Calculated properties

heterostructure of SiO₂ on 4H-SiC with (11̄00) substrate orientation, O vacancy (charge +2; 0.3 Å into the amorphous SiO2 from the interface; nearest its centre are Si at 2.0 Å, Si at 2.7 Å and O at 2.7 Å) in a stack by PBEsol on HSE06 geometries (remark: atoms' shifts narrowly missed their lab check; one small model of the interface) -> initial-state C 1s binding-energy shift caused by the defect (one atom 3.0 Å from the defect's centre) 1.28 eV, initial-state O 1s binding-energy shift caused by the defect (one atom 3.1 Å from the defect's centre) 0.85 eV, initial-state O 1s binding-energy shift caused by the defect (mean over 2 atoms 3.2 Å from the defect's centre) 1.06 eV, initial-state Si 2p binding-energy shift caused by the defect (one atom 3.2 Å from the defect's centre) 1.21 eV, initial-state O 1s binding-energy shift caused by the defect (one atom 3.4 Å from the defect's centre) 0.86 eV, initial-state Si 2p binding-energy shift caused by the defect (one atom 3.4 Å from the defect's centre, the lower in value of 2 sorts there) 0.87 eV